PBEsol on HSE06 geometries run on hafnium zirconate (HfZrO4) (No. 7), N-on-O substitution adjacent to a Sc-on-Hf substitution, polar orthorhombic phase, Hf and Zr in alternate (001) planes, charge +3, spin 1/2, on the O site with 2 Hf and 1 Zr at a mean 2.11 Å, about C1 symmetry, nucleus: O with 2 Hf at 2.10 to 2.35 Å and 2 Zr at 2.22 to 2.23 Å, 3.61 Å from the atom with the most spin finished: ¹⁷O isotropic hyperfine coupling constant = -3.25 MHz, ¹⁷O anisotropic HFCC A_aniso (A∥ = A_iso + 2A_aniso) = -2.04 MHz, nuclear quadrupole coupling constant of ¹⁷O = 0.83 MHz, Voronoi spin population of the atom = 0.013 electrons
r2SCAN run on diamond cubic Si (Fd-3m), Pt on Si's site next to interstitial H, in its lowest form at each charge (remark: the spin is unsure) finished: V_rel (q = -1, E_F = VBM) = 0.9 Å^3, defect relaxation volume in charge state -1 at E_F = E_CBM = 3.7 Å^3, min. slope of formation energy vs. (001) biaxial tensile strain across orientational variants of the defect, q = -1, E_F = VBM = -49 meV/%, largest (most positive) strain derivative of the formation energy among defect orientations, (001) biaxial tension, charge state -1, Fermi level at the valence band maximum = 71 meV/%, rate of change of the formation energy with uniaxial-stress tensile strain along [110], q = -1, Fermi energy at the valence band edge, lowest value over orientations = -57 meV/%, max ∂E_form/∂ε for [110] uniaxial stress, tension positive, maximum taken over orientations, charge state q = -1, ε_F = VBM = 94 meV/%